Simulation summary

r2SCAN predicts that an O atom (bonded to 1 In, 1 Ga and 1 Zn at 1.80 to 2.12 Å) in a-InGaZnO4 (cooling rate 270 K/ps) (defect-free, quenched sample 2) (remark: such values missed their lab check; a learned potential made the glass) has a ¹⁷O C_Q of 4.93 MHz and an asymmetry parameter η of the electric field gradient tensor of 0.67.